Calculated properties

With HSE06, we obtain for PbCuF4 (space group C2/m) a highest spin magnetic moment among all atomic sites of 0.797 Bohr magnetons. Calculations on TaWIr3Co3 (space group Amm2) with LDA yield a highest spin magnetic moment among all atomic sites of 0.000 Bohr magnetons. With PBEsol, we obtain for K2AuMnBr6 (space group P-1) a highest spin magnetic moment among all atomic sites of 3.708 Bohr magnetons. Calculations on ScHfRuCo (space group P4mm) with PBEsol (remark: doubtful) yield a highest spin magnetic moment among all atomic sites of 0.331 Bohr magnetons. With r2SCAN+rVV10, we obtain for a free-standing 2D crystal of MgMn2Cl6 (space group C2/m) (1L) (remark: not the ground state) a highest spin magnetic moment among all atomic sites of 4.568 Bohr magnetons. With HSE06, we obtain for vanadium at the iridium position in iridium oxide (space group P42/mnm) (1-in-8 replacement) a highest spin magnetic moment among all atomic sites of 1.070 Bohr magnetons. With PBEsol, we obtain for VRu2Si (space group P4/mmm) a highest spin magnetic moment among all atomic sites of 0.481 Bohr magnetons. With HSE06, we obtain for KMnVF6 (space group P312) a highest spin magnetic moment among all atomic sites of 4.644 Bohr magnetons. Calculations on TiNbO4 (space group Pmma) with HSEsol yield a highest spin magnetic moment among all atomic sites of 0.329 Bohr magnetons. Calculations on Sr2CuCrO3S(100) (space group P4/nmm) (5.8-Å-thick slab) with r2SCAN yield a highest spin magnetic moment among all atomic sites of 2.468 Bohr magnetons. Calculations on MgTl2CoF6 (space group Fm-3m) with HSE06 yield a highest spin magnetic moment among all atomic sites of 2.784 Bohr magnetons. With r2SCAN, we obtain for chromium(II) bromide(001) (space group P42/mnm) (3.7-Å-thick slab) a highest spin magnetic moment among all atomic sites of 3.722 Bohr magnetons. Calculations on a sheet of Mg2CoBr6 (space group P-31m) (2 layers) with BEEF-vdW yield a highest spin magnetic moment among all atomic sites of 2.468 Bohr magnetons. With r2SCAN, we obtain for CaCoTeO5(110) (space group C2/c) (10.1-Å-thick slab) a highest spin magnetic moment among all atomic sites of 2.506 Bohr magnetons. Calculations on FeGeOS(010) (space group P212121) (7.2-Å-thick slab) with HISS yield a highest spin magnetic moment among all atomic sites of 3.349 Bohr magnetons. Calculations on a free-standing 2D crystal of CrPO5 (space group P4/n) (1L) with HSE06 yield a highest spin magnetic moment among all atomic sites of 1.174 Bohr magnetons.